r2SCAN molecular dynamics run on GaAs(100)-(2×2), ending in As-S pairs, recoil ejection of Ga from the surface, out-of-plane outward kick to Ga, recoil energy 9.38 eV, surface bonds 3 Ga-As and 1 Ga-S, 1.50 Å below the highest atom, 1.28 nm² cell, T 0 K, one MD run finished: restoring force on Ga at 94.31 fs = 0.95 eV/Å, restoring force on Ga at 111.55 fs = 1.02 eV/Å, restoring force on Ga at 130.16 fs = 1.03 eV/Å, restoring force on Ga at 150.33 fs = 0.93 eV/Å, restoring force on Ga at 172.22 fs = 0.65 eV/Å, restoring force on Ga at 195.6 fs = 0.38 eV/Å